Fm-3m InTe(100) on P213 RuSi(100) by r2SCAN+rVV10 => minimum distance across the interface d_min 2.65 angstrom, interface dipole potential -0.40 eV
CoGa(110) [Pm-3m] on a Cu2ZnSiTe4(001) [I-42m] substrate by r2SCAN+rVV10 => minimum distance across the interface d_min 2.34 angstrom, interface dipole potential 1.05 eV
CoSi2(111) [Fm-3m] on a Cu2CdSnTe4(001) [I-42m] substrate by r2SCAN+rVV10 => minimum distance across the interface d_min 2.40 angstrom, interface dipole potential 0.40 eV
ScSb(100) [Fm-3m] on a Ga2O3(100) [C2/m] substrate by r2SCAN+rVV10 => minimum distance across the interface d_min 2.35 angstrom, interface dipole potential 0.26 eV
YAg(100) [Pm-3m] on a GaAs(100) [F-43m] substrate by r2SCAN+rVV10 => minimum distance across the interface d_min 2.72 angstrom, interface dipole potential -2.03 eV
HoTl(110) [Pm-3m] on a BP(110) [F-43m] substrate by r2SCAN+rVV10 => minimum distance across the interface d_min 2.55 angstrom, interface dipole potential -1.53 eV
Pm-3m MgAu(110) on P63mc BeO(11-20) by r2SCAN+rVV10 => minimum distance across the interface d_min 2.15 angstrom, interface dipole potential 0.79 eV
VNi3(112) [I4/mmm] on a MgGeN2(100) [Pna21] substrate by r2SCAN+rVV10 => minimum distance across the interface d_min 1.86 angstrom, interface dipole potential 1.42 eV
Y2BiO2(101) [I4/mmm] on an Ag3PSe4(010) [Pmn21] substrate by r2SCAN+rVV10 => minimum distance across the interface d_min 2.50 angstrom, interface dipole potential -2.79 eV
V2GaC(0001) [P63/mmc] on a LaYO3(110) [Pnma] substrate by r2SCAN+rVV10 => minimum distance across the interface d_min 2.00 angstrom, interface dipole potential 3.87 eV
LaPt2(111) [Fd-3m] on a Li2O(111) [Fm-3m] substrate by r2SCAN+rVV10 => minimum distance across the interface d_min 2.60 angstrom, interface dipole potential 2.55 eV
ZrTe3(001) [P21/m] on a CdTe(110) [F-43m] substrate by r2SCAN+rVV10 => minimum distance across the interface d_min 3.68 angstrom, interface dipole potential 0.01 eV
ZrTe2(0001) [P-3m1] on a PbCl2(101) [Pnma] substrate by r2SCAN+rVV10 => minimum distance across the interface d_min 3.35 angstrom, interface dipole potential -0.16 eV
RuAl(110) [Pm-3m] on a SiO2(100) [P41212] substrate by r2SCAN+rVV10 => minimum distance across the interface d_min 1.84 angstrom
P63/m Nb3Se4(10-10) on Pca21 ZrO2(100) by r2SCAN+rVV10 => minimum distance across the interface d_min 2.10 angstrom, interface dipole potential -0.18 eV
Ho(10-10) [P63/mmc] on a GdNbO4(010) [C2/c] substrate by r2SCAN+rVV10 => minimum distance across the interface d_min 2.11 angstrom, interface dipole potential -0.16 eV
NbN(10-10) [P-6m2] on a RuS2(100) [Pa-3] substrate by r2SCAN+rVV10 => minimum distance across the interface d_min 2.80 angstrom, interface dipole potential 0.55 eV
MnBi(10-10) [P63/mmc] on a Sr3SiO(100) [Pnma] substrate by r2SCAN+rVV10 => minimum distance across the interface d_min 3.38 angstrom, interface dipole potential 2.25 eV
TmIn3(110) [Pm-3m] on a Sm2O2S(01-11) [P-3m1] substrate by r2SCAN+rVV10 => minimum distance across the interface d_min 2.08 angstrom, interface dipole potential 0.70 eV
P6/mmm TiB2(10-12) on Fm-3m NiO(100) by r2SCAN+rVV10 => minimum distance across the interface d_min 1.92 angstrom, interface dipole potential -0.40 eV
Nb3Si(100) [P42/n] on a SrO(100) [Fm-3m] substrate by r2SCAN+rVV10 => minimum distance across the interface d_min 2.04 angstrom, interface dipole potential 2.41 eV
LaCu2(0001) [P6/mmm] on a La2O3(01-11) [P-3m1] substrate by r2SCAN+rVV10 => minimum distance across the interface d_min 1.96 angstrom, interface dipole potential 1.54 eV
Ti3Ge(110) [I-4] on a La2SiO5(100) [P21/c] substrate by r2SCAN+rVV10 => minimum distance across the interface d_min 1.97 angstrom, interface dipole potential 2.14 eV
PtGe(001) [Pnma] on a SiC(110) [F-43m] substrate by r2SCAN+rVV10 => minimum distance across the interface d_min 1.96 angstrom, interface dipole potential -0.57 eV